Calculated properties

Formula & System & Method & Remark & Result \\
\hline
HfO2:Sn (Pca2₁, Sn on 6.25% of cation sites) & ε = 0% (biaxial), (001) film, Hf30Sn2O64 SQS supercell, uniform P reversal, spacer and polar layers trading places & DFT (PBEsol) & not checked against measurements & polarization switching barrier 76.2 meV per formula unit; relative energy of the reversed state (initial state = 0, dopants not redistributed) 0.0 meV per formula unit; Ps along c (ΔP/2) 52.8 μC/cm² \\
ZrO2 (polar orthorhombic, No. 29) doped with Sc and W on 6.25% and 3.12% of the cation sites respectively & zero pressure, single Zr29Sc2WO64 SQS realization, uniform (no nucleation or domain walls) switching via Pbcm with through-plane O displacement past the cations & HSE06 on r2SCAN+rVV10 geometries & not checked against measurements & polarization switching barrier 163.6 meV per formula unit \\
(Zn, Ti)-codoped w-AlN with Zn on 16.7% and Ti on 16.7% of cation sites & (0001) film, in-plane biaxial strain -1%, a single quasi-random Al32Zn8Ti8N48 configuration, best (lowest) unconstrained path found for reversing P in 48 f.u. & DFT (PBEsol) & not checked against measurements & polarization switching barrier 83.2 meV per formula unit \\
(Mg, Zr)-codoped w-Al0.75Sc0.25N with Mg on 8.33% and Zr on 8.33% of cation sites & zero external stress, single Al28Sc12Zr4Mg4N48 SQS cell, lowest-lying free (unconstrained) switching path found, 48-f.u. cell & r2SCAN+rVV10 & not checked against measurements & polarization switching barrier 47.5 meV per formula unit \\
HfO2:Y (Pca2₁, 6.25% cation-site substitution, 1.56% of O sites vacant for charge balance) & ε = -1% (biaxial), (001) film, Hf30Y2O63 SQS supercell, uniform P reversal, spacer and polar layers trading places & r2SCAN+rVV10 & not checked against measurements & polarization switching barrier 69.1 meV per formula unit; relative energy of the reversed state (initial state = 0, dopants not redistributed) 20.1 meV per formula unit; Ps along c (ΔP/2) 52.4 μC/cm² \\
polar orthorhombic (Pca21) ZrO2 with Mg on 3.12% of the cation sites and W on 3.12% of the cation sites & stress-free, one quasi-random Zr30MgWO64 cell, uniform polarization reversal with oxygen crossing the cation planes, through Pbcm & DFT (LDA) & not checked against measurements & polarization switching barrier 129.8 meV per formula unit; relative energy of the reversed state (initial state = 0, dopants not redistributed) -0.9 meV per formula unit; Ps along c (ΔP/2) 67.2 μC/cm² \\
Al,Cl-codoped polar orthorhombic Hf0.5Zr0.5O2 (Pca2₁) with Al on 6.25% of cation sites and Cl on 3.12% of anion sites & mechanically free, single SQS configuration Hf15Zr15Al2O62Cl2, uniform polarization flip, spacer layers turn polar and polar layers turn into spacers & r2SCAN+rVV10 & not checked against measurements & polarization switching barrier 39.0 meV per formula unit; relative energy of the reversed state (initial state = 0, dopants not redistributed) 31.8 meV per formula unit; Ps along c (ΔP/2) 35.6 μC/cm² \\
(Ca, Zr)-codoped w-AlN with Ca on 8.33% and Zr on 8.33% of cation sites & (0001) film, in-plane biaxial strain 0%, a single quasi-random Al40Ca4Zr4N48 configuration, best (lowest) unconstrained path found for reversing P in 48 f.u. & DFT (LDA) & not checked against measurements & polarization switching barrier 76.2 meV per formula unit \\